formula, space group, system, theory, remark, result
Bi3Sb2Te2, C2/m, -, BEEF-vdW, -, density of states within about 0.2 eV of the Fermi level 0.335 states/eV per atom
Rh5Fe, "P4/mmm, #123", -, DFT-r2SCAN, -, computed band gap 0.0 eV
InSO3H, "P-1, #2", -, DFT-r2SCAN, -, volume 13 Å³ per atom
C6H4BrNO, "P2_1, #4", under 1 GPa, r2SCAN+D3(BJ), -, lowest optical phonon at the zone centre (negative if imaginary) 44.51 cm⁻¹
CeNi, "Cmcm, #63", -0.5% [010] uniaxial strain, PBEsol+SOC, -, density of states within about 0.2 eV of the Fermi level 2.692 states/eV per atom; mean Fermi velocity 1.216 10⁵ m/s
Cd4SnSiO8, "P2/m, #10", -, mBJ, doubtful, hole mass (harmonic mean over directions) 5.518 m_e
Pt2ZnPb2, "P-3m1, #164", -, HISS+SOC, -, computed band gap 0.0 eV
UPt2Si2, "I4/mmm, #139", -, LDA (VWN), -, net magnetic moment 0.0 μB per atom
NaRhS2, "R-3m, #166", -, DFT-r2SCAN, -, volume 18 Å³ per atom
Nb3S, Pm-3n, -, PBEsol+DMFT, -, largest lasting moment of a d shell in the paramagnet 0.045 μB; largest instantaneous moment of a d shell 1.714 μB; mass enhancement of the quasiparticles 1.082
C3H6N6O5, "P2_1/c, #14", -, DFT-r2SCAN, -, computed smallest direct gap 2.303 eV
C20H16Br4FeS8Se8, "P-1, #2", biaxially strained by -0.8% in the (010) plane, r2SCAN+D3(BJ), -, longest distance from Fe to its first shell of neighbours 2.378 Å; strain normal to the (010) plane 0.844 %